gaseous CdI, name: cadmium monoiodide
functional: ωB97M-V//ωB97X-D3(BJ)
remark: not checked against measurements; probably a little low, as the bonds to iodine come out too short
electron affinity at the fixed neutral geometry: 2.07 eV
vertical electron detachment energy of the anion: 2.64 eV

the reaction Ru(CH3NC(CH3)NCH2)* → Ru* + CH3NC(CH3)NCH2* on Al-terminated RuAl(100)
functional: harmonic transition-state theory on r2SCAN+rVV10//rev-vdW-DF2
remark: the same calculation in rev-vdW-DF2 missed its lab check on barriers
log10 of the rate constant of the forward reaction in s⁻¹ at 200 °C: -3.6
log10 of the rate constant of the forward reaction in s⁻¹ at 300 °C: -0.6
log10 of the rate constant of the forward reaction in s⁻¹ at 400 °C: 1.5
300 °C reverse rate constant per site at unit coverages, log10(k/s⁻¹): 2.2

Si(nPr)Cl3 adsorbed on amorphous Al2O3 with 7.2 OH per nm², molecularly adsorbed at 0.90 per nm²
functional: r2SCAN+rVV10
remark: one small patch, and a learned potential made the glass; the surface is metastable, as it has a lower form; at best metastable, as a reacted form is lower in r2SCAN+rVV10; a bond of the surface opens
deformation energy of the surface: 0.92 eV
distortion energy of the adsorbate, E_dist,ads: 2.67 eV
ΔE_int of the deformed adsorbate and slab: -4.54 eV
non-local dispersion part of the adsorption energy: -0.50 eV

surface reaction Al(C2H5)2I_ads → Al(C2H5)I_ads + C2H5_ads at the Al-terminated (001) surface of θ-CuAl2
functional: optB88-vdW//rev-vdW-DF2
remark: this method puts whole depositions too far uphill
energy of reaction with all species adsorbed separately: -0.22 eV

a-TiO2 with a surface OH coverage of 4.1 per nm², reaction C4H10O3P* + H2 → BuPO3H2 + H* at a full inhibitor layer of butylphosphonic acid (bound by BuPO3H2 + OH* → PC4H10O3* + H2O; 3.4 per nm²), at a gas pressure of 10 Pa, in a 1.46 nm² simulation cell
functional: transition-state theory on rev-vdW-DF2//r2SCAN+rVV10
remark: r2SCAN+rVV10 missed its lab check on layers' densities and losses; a lower path may exist; no saddle was found; one patch of a glass that a learned potential made; the loss may only thin the layer
base-10 logarithm of the per-site net rate in s⁻¹ at 150 °C, assuming no competing reactions: -27.8
base-10 logarithm of the per-site net rate in s⁻¹ at 250 °C, assuming no competing reactions: -20.5
base-10 logarithm of the per-site net rate in s⁻¹ at 350 °C, assuming no competing reactions: -15.5
base-10 logarithm of the per-site net rate in s⁻¹ at 450 °C, assuming no competing reactions: -12.0

reaction Ru(acac)2(CO)2* → Ru(CH3C(O)CHC(CH2)O)(acac)(CO)2* + H* on Ru(0001) precovered with 1.3 acac per nm², 1.59 nm² cell, acac: acetylacetonate
functional: rev-vdW-DF2
remark: this method missed its lab check on clean surfaces' barriers; the barrier may be too high, as the path starts above the reactants' lowest state
energy barrier for the surface reaction from the adsorbed initial state: 0.59 eV
transition-state energy relative to that on the clean surface, both referenced to the gas phase: 0.52 eV

polar orthorhombic Hf0.25Zr0.75O2 (space group Pca2₁), relaxed lattice parameters and positions (zero stress), one Zr24Hf8O64 SQS, no configurational averaging
functional: r2SCAN+rVV10
remark: not checked against measurements
polycrystalline bulk modulus in the Hill approximation: 217 GPa
Hill-averaged shear modulus: 113 GPa

P63mc phase of ZnO incorporating 1.2×10²¹ Ge atoms per cm³ in place of 2.78% of its Zn atoms, periodically repeated neutral dopants, lattice constants fixed at the undoped r2SCAN values, no SOC
functional: TASK on r2SCAN geometries
remark: not checked against measurements
calculated host bandgap before doping: 2.069 eV